Calculated properties

Calculations on an O atom (bonded to 4 Al at 1.82 to 1.96 Å; 2.7 Å into the amorphous Al2O3 from the interface) in a stack of Al2O3 on Ge(001) with HSE06 ΔSCF (remark: atoms' shifts narrowly missed their lab check; one small model of the interface) yield an O 1s core-level shift with respect to the mean binding energy in the a-Al<sub>2</sub>O<sub>3</sub> interior of 0.72 eV.
Calculations on a Ga atom (bonded to 4 O; 2.43 Å from the defect) at an O vacancy holding two H (charge +2; as one H on metal and a hydroxyl; the missing O was bonded to 3 Ga; nearest metals Ga at 1.8 Å, Ga at 1.9 Å, Ga at 2.4 Å, Ga at 3.1 Å and Ga at 3.5 Å) in am-Ga<sub>2</sub>O<sub>3</sub> with LAK on r2SCAN geometries (remark: such values missed their lab check; a learned potential made the glass) yield a NQCC C_Q for Ga-71 of -13.2 MHz.
Calculations on bis(ethylcyclopentadienyl)ruthenium adsorbed on a full inhibitor layer of HCOOH (bound by HCOOH + NH2* → CHO2* + NH3; 4.3 per nm²), less one molecule per cell, on NH<sub>2</sub>/NH-terminated amorphous Si<sub>3</sub>N<sub>4</sub> (4.3 NH<sub>2</sub>/nm², 4.3 NH/nm²) (1.16 nm² of surface per supercell) with HSE06-D3(BJ)//r2SCAN+rVV10 (remark: not checked against measurements; crowded by its periodic images; one patch of a glass that a learned potential made; the slab has a lower form) yield an adsorption energy of the intact molecule, negative when bound of -1.11 eV.
With ωB97X-D3(BJ), we obtain for gaseous Ni(NMe2)⁺ (triplet, cation of: (dimethylamido)nickel) an interatomic distance d(Ni-N) of 1.846 angstrom.
Calculations on one triplet O2 molecule in Si<sub>2</sub>N<sub>2</sub>O in non-crystalline form with PBE0-D3(BJ) on r2SCAN+rVV10 geometries (remark: not checked against measurements; a learned potential made the glass; the search can miss sites where the gas takes an electron or reacts) yield an E<sub>sol</sub> (most stable site, vs. free gas, < 0 if bound, median of 5 cells) of 0.14 eV.
With r2SCAN+rVV10, we obtain for a free-standing (111) film of 5 cation layers cut from polar orthorhombic (Pca21) Hf0.5Zr0.5O2 (polar axis c, Hf and Zr in alternate planes, with 3 H2O taken up on each face and 1 × (H⁺ taken off on the positive face and H⁺ added on the negative face) per 45 Å² cell) (remark: not checked against measurements) a ratio of mid-film to bulk polar displacement along the bulk polar direction of 102 %, a magnitude of the in-plane cation–anion polar displacement at the film center of 0.236 angstrom and an out-of-plane cation displacement relative to the anions at the slab centre (towards the positive face) of 0.176 angstrom.
Calculations on the reaction [C6H6N]* + Ru(tmm)(CO)3 → [C6H6N]Ru(tmm)(CO)2* + CO (Ru(tmm)(CO)3 = tricarbonyl(trimethylenemethane)ruthenium) at a full inhibitor layer of aniline (bound by aniline → C6H6N* + H*; 1.4 per nm²) on amorphous SiO<sub>2</sub> dried to 1.4 free OH per nm², with strained Si atoms exposed (at a gas pressure of 10 Pa, in a 1.45 nm² simulation cell) with transition-state theory on ωB97M-V//r2SCAN+rVV10 (remark: not checked against measurements; an unconfirmed saddle; one patch of a glass that a learned potential made; the slab has a lower form; with estimated vibrations) yield a log10 of the net rate per site in s⁻¹ at 150 °C, ignoring competing reactions of -13.6, a log10 of the net rate per site in s⁻¹ at 250 °C, ignoring competing reactions of -11.2 and a log10 of the net rate per site in s⁻¹ at 350 °C, ignoring competing reactions of -9.6.
Calculations on Ge-doped antipolar orthorhombic Pbca Hf<sub>0.5</sub>Zr<sub>0.5</sub>O<sub>2</sub> with 6.25% of the cation sites occupied by Ge (polar-phase (001) in-plane lattice, ε<sub>∥</sub> = 0%, this phase in its lowest-energy epitaxial orientation, single quasirandom Hf<sub>15</sub>Zr<sub>15</sub>Ge<sub>2</sub>O<sub>64</sub> supercell) with r2SCAN+rVV10 yield an ECN(O) of 3.4 and an average bond length of O of 2.124 angstrom.